Calculated properties

crystal	symmetry	case	theory	remark	result
c-Si	-	Al_Si-V_Si pair, charge -1, spin 1, about D3d symmetry, nucleus: Si with 4 Si at 2.34 to 2.36 Å, 2.35 Å from the atom with the most spin, mean of 12 alike	HSE06	the ground state is unsure	net spin on the atom (in its Voronoi cell) 0.020 electrons; net p spin on the atom (in its PAW sphere) 0.006 electrons; net d spin on the atom (in its PAW sphere) 0.002 electrons
polar Pca2₁ ZrO2 containing Y on 6.25% of cation sites together with compensating O-site vacancies on 1.56% of O sites	-	(111) film at -2% biaxial strain, one quasi-random Zr30Y2O63 cell, uniform polarization reversal with oxygen crossing the cation planes, through Pbcm	r²SCAN+rVV10	-	mean travel of the anions relative to the cations 0.697 Å; effective charge of an anion over its travel -2.01 e
intermediate of the gas-phase protolysis Si(CH3)3(N(CH3)2) + HI → SiI(CH3)3 + HN(CH3)2	-	singlet, whose only reacting bonds are the old Si-N and the new H-N	ωB97X-D3(BJ)	-	H-N distance (bond that the reaction forms) 1.08 Å; H-N Mayer bond order (bond that the reaction forms) 0.70
gas-phase dissociative electron attachment e⁻ + TiCl(NMe2)2 → Ti(NMe2)2⁻ + Cl	-	-	B2GP-PLYP-D3(BJ)//ωB97X-D3(BJ)	not checked against measurements; spin-contaminated	thermochemical threshold energy at 0 K 5.00 eV
surface-bound SiH3SiHSiH3 on silicon-terminated CoSi2(111)	-	-	r²SCAN+rVV10//rev-vdW-DF2	the same calculation in rev-vdW-DF2 missed its lab check; a bond is so stretched that an adsorbate may be little more than its pieces; some starts fell apart, so it may be short-lived	formation energy (against SiH4(g) and H2(g)) -1.90 eV
amorphous In-Ga-Zn-O (In:Ga:Zn = 10:1:1)	-	In atom (neighbours O at 2.14, 2.16, 2.17, 2.18, 2.18 and 2.39 Å; nearest metal Ga at 3.02 Å; 5.08 Å from the defect) at an O vacancy (charge +1; the missing O was bonded to 3 In; nearest metals In at 1.7 Å, In at 2.2 Å, In at 2.3 Å, In at 3.2 Å and In at 3.6 Å)	r2SCAN	not checked against measurements; a learned potential made the glass; this method's Ga and In couplings were 30 to 70% too small in two measured radicals; the isotropic part lacks core polarization; this form is never the stable one in HSE06	isotropic ¹¹⁵In hyperfine coupling 52.8 MHz; principal ¹¹⁵In hyperfine value (smallest in size) 50.5 MHz; principal ¹¹⁵In hyperfine value (middle in size) 51.1 MHz; principal ¹¹⁵In hyperfine value (largest in size) 56.9 MHz
Rh	No. 225	vacancy-trapped nitrogen, N next to 5 Rh, including the vacancy's formation, N taken from N2 gas	r2SCAN	not checked against measurements	solution energy (without zero-point energy) 2.66 eV; solution energy (with zero-point energy) 2.68 eV
In2O3 (Ia-3) with Nb on 3.12% of the In sites (9.5×10²⁰ cm⁻³)	-	periodic array of neutral dopants, site beside 6 O, at the undoped r2SCAN lattice, site symmetry 2, no spin-orbit coupling	TASK on r²SCAN geometries	not checked against measurements; another form is close in energy, and other methods may prefer it; its carriers are neither clearly free nor bound	dopant scattering potential for electrons (rms matrix element times cell volume, between states 0.62 Å⁻¹ apart and 1.21 eV from the band edge) 41 eV Å³
amorphous InGaZnO4 (cooled at 270 K/ps)	-	In atom (bonded to 5 O at 2.06 to 2.24 Å), defect-free, quenched sample 8	r2SCAN	such values missed their lab check, which had only other elements; a learned potential made the glass; the sign means little, as η is near 1	quadrupole coupling C_Q of ¹¹⁵In 95 MHz; field-gradient asymmetry η 0.98
unsupported 6-cation-layer slab model of the brookite TiO2 (100) surface	-	indexed on a 9.2 × 5.4 × 5.1 Å cell, with 1 NH3 taken up on each face per 28 Å² cell	one-shot HSE06 on r²SCAN+rVV10 orbitals and geometries	not checked against measurements; sensitive to the arrangement of H; one-shot gaps come out too wide in this compound; the k-mesh can miss a band edge	electron affinity (mean of both faces) 2.63 eV; computed band gap (counting any surface states) 4.25 eV
bare Cu(111)	-	tetrakis(dimethylamido)hafnium adsorbed on a full inhibitor layer of 1,3-dimethylimidazol-2-ylidene (bound by IMe → C5H7N2* + ½ H2; 3.4 per nm²), less one molecule per cell,, 1.48 nm² cell, gas at 10 Pa	transition-state theory on optB88-vdW//r²SCAN+rVV10	not checked against measurements; with estimated vibrations	log10 of the equilibrium fractional coverage by the intact molecule, ignoring reactions (250 °C) -4.4
β-Si3N4(0001) with surface group densities of 6.0 nm⁻² for NH2 and 6.0 nm⁻² for NH	-	etch step (*N)2(*NH)SiBr + HF(g) → (*N)2(*NH)SiF + HBr(g) (HF replacing Br), 1.50 nm² cell	HSE06-D3(BJ)//r²SCAN+rVV10 with a ωB97M-V cluster correction	r2SCAN+rVV10 missed its lab check on barriers	activation barrier (from the adsorbed state) 1.64 eV; transition-state energy (relative to the separated reactants) 0.95 eV; reverse barrier (from the adsorbed products) 1.81 eV
amorphous In-Ga-Zn-O (In:Ga:Zn = 4:2:3)	-	Zn atom (neighbours O at 1.85, 1.87 and 1.91 Å; nearest metal In at 3.01 Å; 2.28 Å from the defect) at an O vacancy (charge +2; the missing O was bonded to 1 In, 1 Ga and 2 Zn; nearest metals Zn at 2.3 Å, Zn at 2.3 Å, Ga at 2.9 Å, Ga at 3.2 Å and In at 3.7 Å)	r2SCAN	such values missed their lab check; a learned potential made the glass; includes a lasting rearrangement of the glass	quadrupole coupling C_Q of ⁶⁷Zn 59.6 MHz; field-gradient asymmetry η 0.21
2H-MoS2	No. 194	point defect Gd_Mo	DD-RSH-CAM	-	distance from the Gd atom to its nearest neighbour, S (charge 0) 2.60 Å; displacement of the Gd atom from the lattice site (charge 0) 0.03 Å; distance from the Gd atom to its nearest neighbour, S (charge -1) 2.60 Å; displacement of the Gd atom from the lattice site (charge -1) 0.02 Å; distance from the Gd atom to its nearest neighbour, S (charge -2) 2.60 Å; displacement of the Gd atom from the lattice site (charge -2) 0.02 Å
In2O3 (Ia-3) with Hf on 6.25% of the In sites (1.9×10²¹ cm⁻³)	-	periodic array of neutral dopants, site beside 6 O, at the undoped r2SCAN lattice, site symmetry 2	r2SCAN	the same calculation in HSE06 missed its lab check; another form is close in energy, and other methods may prefer it	change from spin-orbit coupling in the optical effective mass (undoped host with as many electrons in rigid bands) 0.0 %
gas-phase dissociation InH2(hmds)⁻ → InH2 + hmds⁻	-	hmds: bis(trimethylsilyl)amido	ωB97M-V//ωB97X-D3(BJ)	not checked against measurements	dissociation energy at 0 K 1.79 eV